First-principles data

Task: estimate the r2SCAN on HSE06 geometries result for the Re_Mg defect in MgO (charge +2, spin 3/2, about Oh symmetry, nucleus: Mg with 6 O at 2.05 to 2.15 Å, 3.04 Å from the atom with the most spin, mean of 12 alike).
Answer: e²qQ/h for ²⁵Mg -2.21 MHz and Voronoi spin population of the atom 0.003 electrons

Q: What does DD-PBE0 on HSE06 geometries give for the Ga_Al–Mg_Al pair in AlN (charge 0, spin 1/2, about Cs symmetry, nucleus: Mg with 4 N at 1.99 to 2.24 Å, part of the defect, 2.24 Å from the atom with the most spin)?
A: The e²qQ/h for ²⁵Mg is 22.3 MHz and the Voronoi spin population of the atom is 0.022 electrons.

Q: What does PBEsol on HSE06 geometries give for the Mg_Si–Sc_Si pair in 4H-SiC in P6_3mc, hexagonal (4H polytype, charge 0, spin 3/2, on the hexagonal site of Si and the quasi-cubic site of Si, about Cs symmetry, nucleus: Mg with 4 C at 2.08 to 2.12 Å, part of the defect, 2.08 Å from the atom with the most spin) (remark: the ground state is unsure)?
A: The e²qQ/h for ²⁵Mg is -2.12 MHz and the Voronoi spin population of the atom is 0.110 electrons.